monoclinic Zn₄SbB₃O₁₀ [Cm], +3% uniaxial strain along [100] | PBE | total energy per atom referenced to zero strain 4.220 meV/atom | uniaxial stress (tension positive) 3.931 GPa